Crystal & System & Theory & Remark & Result \\
\hline
α-cristobalite SiO$_2$(101) with a single-silanol density of 4.9 nm⁻² & band of the rock of CH3 bonded to N (the 2nd highest in wavenumber of 3 such; 2 modes per cell) at the reacting site after the step O-Mo(NMe2)3* → O-MoH(NMe2)2* + MeN=CH2 (earlier: Mo(NMe2)4 binds at O-H and loses NMe2 as HNMe2), A$_{cell}$ = 1.6 nm² & r2SCAN+rVV10 & not checked against measurements; the product may have lower forms & infrared intensity I$_⊥$ (per cell, field perpendicular to the surface plane) 2.1 km/mol \\
bare (0001)-oriented Ru & band of the bend of CH bonded to two C and Ru (mixed with the skeletal bend at Ru bonded to 10 C; skeletal bend at CH bonded to two C and two Ru; the 6th highest in wavenumber of 6 such; one mode per cell) at the reacting site after the step RuCp2 → C10H9Ru* + H* (RuCp2 dissociates at a C-H bond of a ring), A$_{cell}$ = 1.0 nm² & r2SCAN+rVV10 & not checked against measurements; the product may have lower forms & infrared intensity I$_⊥$ (per cell, field perpendicular to the surface plane) 0.1 km/mol \\
amorphous InGaZnO4 with 6.9 OH per nm² & band of the bend of OH bonded to two Zn (mixed with the bend of OH bonded to Ga and In; the lower in wavenumber of 2 such; one mode per cell) at the reacting site before the step O-H* + O-SiH2(NEt2)* → (O)2SiH2* + HNEt2 (earlier: SiH2(NEt2)2 binds at O-H and loses NEt2 as HNEt2), 1.2 nm² cell & DFT-PBEsol & not checked against measurements; one small patch, and a learned potential made the glass & infrared intensity I$_⊥$ (per cell, field perpendicular to the surface plane) 0.2 km/mol \\
hydroxylated α-Al$_2$O$_3$(0001) surface with 15.3 bridging OH groups per nm² & band of the antisymmetric C-H stretch of CH3 bonded to Si (6 modes per cell) at the reacting site before the step O-SiMe3* + TiCl4 → O-TiCl3* + SiMe3Cl (earlier: SiMe3(NMe2) binds at O-H and loses NMe2 as HNMe2), A$_{cell}$ = 1.4 nm² & rev-vdW-DF2 & not checked against measurements & infrared intensity I$_⊥$ (per cell, field perpendicular to the surface plane) 30 km/mol \\
aminated monoclinic HfO$_2$(001) with 3.8 bridging NH$_2$ and 3.8 bridging OH per nm² & band of the Hf-Cl stretch of Cl bonded to Hf (the lower in wavenumber of 2 such; one mode per cell) at the reacting site after the step N-H* + HfCl4 → N-HfCl3* + HCl, A$_{cell}$ = 1.1 nm² & rev-vdW-DF2 & not checked against measurements; the product may have lower forms; less sure, as it couples to atoms that were held & infrared intensity I$_⊥$ (per cell, field perpendicular to the surface plane) 11 km/mol \\
bare (110)-oriented W & band of the skeletal bend at C bonded to two C, N and two W (mixed with the skeletal bend at CH bonded to two C and two W; skeletal bend at CH bonded to two C and W; the highest in wavenumber of 3 such; one mode per cell) at the reacting site after the step aniline → NHPh* + H* (aniline dissociates at a bond to H), A$_{cell}$ = 1.1 nm² & rev-vdW-DF2 & not checked against measurements; the product may have lower forms & infrared intensity I$_⊥$ (per cell, field perpendicular to the surface plane) 0.1 km/mol \\
β-Si$_3$N$_4$(0001) with surface densities of 6.0 nm⁻² for NH$_2$ and 6.0 nm⁻² for NH & band of the antisymmetric N-C stretch of CH3 bonded to N (one mode per cell) at the reacting site after the step N-H* + SiMe2(NMe2)2 → N-SiMe2(NMe2)* + HNMe2, A$_{cell}$ = 1.5 nm² & DFT-PBEsol & not checked against measurements; the product may have lower forms; rough, from few k-points & infrared band strength per cell, summed over the two in-plane axes 51 km/mol \\
H–Si(100)(2×1) with one Si–H bond per dimer atom & band of the skeletal bend at C bonded to three C and Hf (mixed with the motion of the slab's own bonds; the lower in wavenumber of 2 such; 2 modes per cell) at the reacting site after the step Si-H* + Hf(MeCp)2Me(OMe) → Si-Hf(MeCp)2(OMe)* + CH4, A$_{cell}$ = 1.2 nm² & DFT-PBEsol & not checked against measurements; the product may have lower forms; less sure, as it couples to atoms that were held & infrared intensity I$_⊥$ (per cell, field perpendicular to the surface plane) 0.2 km/mol \\